Computed values

formula & space group & system & theory & remark & result \\
\hline
single Pt atom on freestanding monolayer 1H-MoS2 with an O_S substitutional defect in the upper face & - & - & RPBE on r2SCAN+rVV10 geometries & not checked against measurements & barrier to pass through the sheet from where it lands (from above) 5.17 eV; barrier to pass through the sheet from where it lands (from below) 5.39 eV \\
t-ZrO2:Mg (P42/nmc) with 3.12% Mg on the cation sublattice and 1.56% charge-compensating V_O on the O sublattice & - & lattice-matched to the polar phase's (111) plane under +2% biaxial strain, own minimum-energy orientation, cation disorder from a single Zr31MgO63 SQS & LDA & not checked against measurements; the tetragonal cell is distorted, and is tetragonal only on average & shortest edge of the pseudocubic cell 5.067 Å; middle edge of the pseudocubic cell 5.070 Å; longest edge of the pseudocubic cell 5.158 Å \\
aqueous conversion of [Ni(OH)2(H2O)4] (octahedral, triplet) to [Ni(OH)2(H2O)2] (square planar, triplet) & - & water gained or lost referenced to the liquid & r2SCAN-D4/SMD//B3LYP-D4 with no outer waters & not checked against measurements & standard Gibbs energy change at 25 °C 11.1 kJ/mol \\
gas-phase DI channel e⁻ + CrO2Cl → 2e⁻ + CrOCl⁺ + O & - & - & ωB97M-V//ωB97X-D3(BJ) & not checked against measurements; unsure, as CCSD(T) disagrees; the double hybrid and the other functionals disagree; a ground state's spin is unsure & thermochemical threshold energy at 0 K 13.46 eV \\
Lu,Ta-codoped polar orthorhombic Hf0.5Zr0.5O2 (Pca2₁) with 6.25% Lu and 6.25% Ta on the cation sites & - & zero stress, one Hf14Zr14Lu2Ta2O64 special quasirandom structure (SQS) & r2SCAN & not checked against measurements & mean optical permittivity 4.89 \\
Ge(001)-(2×1)-Cl surface & - & reaction Si (second layer) + Ge (top layer) → Si (top layer) + Ge (second layer) (direct exchange between the top two layers; the two bonded atoms swap places directly, with no adatom or vacancy to help), 2.56 nm² surface cell & transition-state theory on r2SCAN+rVV10 & not checked against measurements & log10 of the rate constant of crossing the barrier in s⁻¹ (300 °C) -8.7; log10 of the rate constant of crossing the barrier in s⁻¹ (400 °C) -5.4; log10 of the rate constant of crossing the barrier in s⁻¹ (500 °C) -3.0 \\
wurtzite cadmium sulphide & - & Ru interstitial (Ru_i) & r2SCAN+rVV10 & the spin is unsure; a lower state may be missing & unpaired electrons (charge +3) 1; unpaired electrons (charge +2) 0.0; unpaired electrons (charge +1) 3; unpaired electrons (charge 0) 2; local moment on the Ru atom (charge +3, in its PAW sphere) 0.87 μB; local moment on the Ru atom (charge +1, in its PAW sphere) 2.25 μB \\
zinc-blende BP & F-43m & interstitial Cr, neutral, 1e20 defects/cm³ & PBEsol (partly with r2SCAN force constants) + T-matrix and Boltzmann transport & the same calculation in r2SCAN missed its lab check; from a small supercell, whose images affect the defect strongly & mean phonon-defect scattering rate (1.5 THz) 0.14 ns⁻¹; mean phonon-defect scattering rate (2 THz) 0.45 ns⁻¹; mean phonon-defect scattering rate (3 THz) 2.5 ns⁻¹; mean phonon-defect scattering rate (4 THz) 9.5 ns⁻¹; mean phonon-defect scattering rate (6 THz) 130 ns⁻¹; mean phonon-defect scattering rate (8 THz) 200 ns⁻¹ \\